Calculated properties

## β-trisilicon tetranitride, Si-site Ge, neutral, 1e20 defects/cm³, averaged over directions
HSE06 (partly with r2SCAN force constants) + T-matrix and Boltzmann transport results
remark: the same calculation in r2SCAN missed its lab check; this method makes the pure crystal's conductivity far too high
added thermal resistivity at 300 K: 4.4 m K/kW